HfO2 (space group #29), oxygen vacancy paired with a hafnium vacancy | PBE0 (remark: the host may rearrange around v_Hf–v_O(+1); the host may rearrange around v_Hf(-1); v_Hf can rearrange into a lower defect) | binding energy (positive if they attract) (v_Hf(-1) + v_O(+2) → v_Hf–v_O(+1)): 1.79 eV